titanium platinum indium antimonide (Ti2Pt2InSb) in I-42d, tetragonal, (001) plane strained biaxially by +1.2% by GGA-PBEsol → theoretical band gap 0.7 eV
Pt2MoS4Se2 in P-6m2, hexagonal by GFN1-xTB (tight binding) (remark: doubtful: this method may have relaxed the cell to another structure than the given one) → D(E) averaged from about 0.2 eV below to about 0.2 eV above EF 1.118 states/eV per atom
HfPdCu intermetallic in I4mm, tetragonal, (110) plane strained biaxially by -0.5% by GGA-PBEsol → mean atomic volume 16 A^3/atom
černýite (Cu2CdSnS4) by SevenNet-0 (machine-learned potential) → mean atomic volume 22 A^3/atom
Hf2MoSe2Te4 in P3m1, trigonal by PET-OMat-S (machine-learned potential) (remark: doubtful: it includes the strain energy of another functional's geometry) → formation energy from the elements -0.6 eV per atom
V2MoAl intermetallic in P42/mmc, tetragonal by r²SCAN → unit-cell parameter a 4.807 angstrom, lattice parameter c 4.924 angstrom, calculated density 6.562 g cm⁻³, average nearest-neighbor distance ⟨dNN⟩ 2.480 angstrom, minimum first-shell coordination distance d_min of Mo 2.462 angstrom, first-shell Mo bond distance (max.) 2.952 angstrom
C22H32Te4 in P-1, triclinic by HSE06+D3(BJ) → theoretical band gap 1.0 eV
aluminum hafnium tantalum oxide (AlHfTaO6) in P42nm, tetragonal, at the lattice parameters of AlGeTaO6 by r²SCAN → orientationally averaged effective hole mass (harmonic average) 1.829 mₑ
Co4PdPt intermetallic in Cm, monoclinic by MACE-MPA-0 (machine-learned potential) → incompressibility 197 GPa
NbAu3Zn2 intermetallic in P4/mmm, tetragonal by BEEF-vdW → formation energy from the elements -0.1 eV per atom
NbCr3C2N2 in C2/m, monoclinic by GGA-PBEsol → mean atomic volume 9 A^3/atom
ordered Hf0.25Zr0.25Ti0.5PdCuGa in I-42m, tetragonal, at a pressure of 2.5 GPa by r²SCAN → D(E) averaged from about 0.4 eV below to about 0.4 eV above EF 0.398 states/eV per atom
CN6O in Pnma, orthorhombic by r2SCANh → theoretical minimum vertical band gap 4.704 eV, median of the energy distribution of optical transitions 7.583 eV
Cd3MnS3Se in Amm2, orthorhombic, (001) plane strained biaxially by -1% by MS1 → maximum site-projected spin moment 4.414 μ_B
lutetium nickel tantalum oxide (LuNi2TaO6) in R3, rhombohedral by CAM-B3LYP → theoretical minimum vertical band gap 8.029 eV, Hill shear modulus 82.98 GPa, E_VRH 216.2 GPa, single-crystal elastic constant C11 300.9 GPa, single-crystal elastic constant C12 141.2 GPa, single-crystal elastic constant C13 123.3 GPa
V2NbGa2 in P4/mbm, -2.4% uniaxial strain along [110], other dimensions held by HSE12+SOC → D(E) averaged from about 0.2 eV below to about 0.2 eV above EF 0.322 states/eV per atom
scandium iron oxide (Sc3FeO6) in R-3, rhombohedral by GGA-PBEsol (remark: not the ground state) → formation energy from the elements -3.0 eV per atom
full-Heusler ZrCo2Ga in Fm-3m, cubic by GGA-PBEsol → mean atomic volume 13 A^3/atom
Sr3Au2Sn3Pb intermetallic in P1, triclinic, Cm configuration, 33% heteroatomic pairs by r²SCAN (remark: doubtful: this method may have relaxed the cell to another structure than the given one) → D(E) averaged from about 0.4 eV below to about 0.4 eV above EF 0.422 states/eV per atom
SrCaPd2Cd4Si2 in C2 by r2SCAN-L → D(E) averaged from about 0.2 eV below to about 0.2 eV above EF 0.496 states/eV per atom
Hf4ZrBN4 in I4/m, tetragonal by GGA-PBEsol → mean atomic volume 12 A^3/atom
LaCeMn2Al6 intermetallic in Fm-3m, cubic by PBEsol+SOC → D(E) averaged from about 0.2 eV below to about 0.2 eV above EF 1.135 states/eV per atom, maximum site-projected spin moment 0.578 μ_B, highest atom-resolved orbital moment mL in absolute value 0.763 μ_B
potassium rhodium sulfide (KRhS2) in R3m, rhombohedral by r2SCAN+rVV10 (remark: doubtful: it includes the strain energy of another functional's geometry) → formation energy from the elements -1.0 eV per atom
SrSnF6 in R-3m by r²SCAN → mean atomic volume 14 A^3/atom